DFT results

Calculations on AlCu in R-3m with PBE yield a DOS near E_F (about ±0.2 eV) of 0.331 states/eV per atom.
With PBE, we obtain for L11 PtCu in R-3m (remark: doubtful) a DOS near E_F (about ±0.2 eV) of 0.438 states/eV per atom.
With PBE, we obtain for an isolated sheet of FeCl2 (ferrous chloride) in R-3m (number of layers: 2) a DOS near E_F (about ±0.2 eV) of 0.754 states/eV per atom, a spin polarisation near the Fermi level of -100 % and a largest local spin magnetic moment μ_spin of 3.534 Bohr magnetons.
Calculations on the (11-20) surface of AlB2-type HfB2 in P6/mmm (9.4 Å film) with r2SCAN yield a DOS near E_F (about ±0.2 eV) of 0.435 states/eV per atom.
Calculations on CeNi2GaAs (1 0 0) in I4mm (4.1 Å thick) with PBEsol (remark: doubtful) yield a DOS near E_F (about ±0.2 eV) of 1.569 states/eV per atom.
With LDA, we obtain for the (11-20) surface of TiNiSi4 in R-3m (5.5 Å film) a DOS near E_F (about ±0.2 eV) of 0.590 states/eV per atom.
With BLYP, we obtain for HfZrVN3 in P3m1 (remark: doubtful) a DOS near E_F (about ±0.2 eV) of 0.520 states/eV per atom.
Calculations on SnSi2CGe2 (0 1 0) in Imm2 (5.8 Å thick) with PBEsol+D3(BJ) (remark: doubtful: the k-mesh, or the interpolation on it, may be too coarse) yield a DOS near E_F (about ±0.2 eV) of 0.364 states/eV per atom.